KCrMoF7 [P21/m] was studied in PBE, where its max. atomic moment equals 2.28 Bohr magnetons and its spontaneous magnetization equals 0.00 T.